According to HSE06, the Al5Cu (101) surface in P4/mmm (slab thickness = 10.9 Å) (remark: doubtful) has a density of states within about 0.2 eV of the Fermi energy of 0.362 states/eV per atom.
At the HSE06 level, a calcium-on-magnesium substitution (Ca_Mg) in In5NiMg in P4/mmm (site fraction 1/4) shows a substitution energy E_sub of -1.34 eV.
At the HSE06 level, a neutral silicon vacancy (V_Si) in Mg2Si in P4/nmm (24 atoms per supercell) (remark: doubtful) shows a density of states within about 0.4 eV of the Fermi energy of 0.185 states/eV per atom.
In the lab, BeO (P63mc) shows a refractive index of 1.719 (hexagonal, 293 K). At the PBEsol+D3(BJ) level, wurtzite BeO shows a photon energy at which the absorption coefficient reaches 10 μm⁻¹ of 7.747 eV, a reflectivity R(λ = 589 nm) of 7.621 %, a n(589 nm) of 1.763, an extinction coefficient k at 589 nm of 0.000, a n(193 nm) of 1.951 and an extinction coefficient k at 193 nm of 0.000.
At the MACE-MPA-0 (machine-learned potential) level, the Sc2YN3 (100) surface in P4/nmm (slab thickness = 6.5 Å) shows a surface energy of 1.93 J/m².
At the HSE06 level, Ti2CO in P4/mmm (remark: doubtful: it includes the strain energy of another functional's geometry) shows a ΔH_mix relative to TiC (Fm-3m) and TiO (Fm-3m) of -132.9 meV atom⁻¹.
According to HSE06, the AuLa3S6 (110) surface in P-1 (slab thickness = 14.2 Å) (remark: doubtful: the cells may differ in a second way, such as a distortion that only some of them made, so their differences needn't come from the stated change) has a surface energy of 0.53 J/m².
According to MGGAC, the (10-10) surface of Sc2Ni3Zn in P63/mmc (12.9 Å film) has a calculated energy gap of 0.00 eV.
At the WC level, RuMoV2 in P4/mmm shows a density of states within about 0.4 eV of the Fermi energy of 0.681 states/eV per atom.
According to PBEsol, stannite Zn2CuGaSe4 in I-42m has a bulk modulus B_0 of 69 GPa.
At the HSE12 level, the ZnEuSbF (100) surface in P4/nmm (slab thickness = 8.5 Å) shows a largest on-site spin moment of 6.870 μB.
At the PBEsol level, a neutral Ba vacancy (12-fold site) in Ba5Bi3O in Fmmm (36-atom cell) shows a density of states within about 0.4 eV of the Fermi energy of 0.237 states/eV per atom.